Simulation summary

monoclinic Sr2CrPaS6 [P21/c, monoclinic] | r²SCAN | largest phonon frequency in the Brillouin zone: 394 cm⁻¹ | DOS-weighted average phonon frequency ω_av: 186 cm⁻¹ | Debye characteristic temperature from the first moment of the phonon spectrum: 357 K | largest phonon band gap: 38 cm⁻¹ | zero-point energy correction: 34.6 meV/atom | isochoric specific heat capacity (298 K): 0.354 J/(g K)